First-principles data

EAM (force field) run on TaWCo₆ [Pmm2], +1% equibiaxial strain in (001) finished: energy relative to the unstrained cell = 1.980 meV/atom, mean in-plane stress, positive in tension = 2.572 GPa
r2SCAN+rVV10 run on B₃N₂As [R32], -1.5% equibiaxial strain in (0001) finished: energy relative to the unstrained cell = 7.380 meV/atom, mean in-plane stress, positive in tension = -6.119 GPa
SevenNet-l3i5 (machine-learned potential) run on SiGeO₄ [I4̄], +3.6% shear, axes [100] and [001] finished: energy relative to the unstrained cell = 1.582 meV/atom, shear stress = 0.881 GPa
r²SCAN run on Sc₂S₂Te [Immm], +3% equibiaxial strain in (001) finished: energy relative to the unstrained cell = 17.76 meV/atom, mean in-plane stress, positive in tension = 3.693 GPa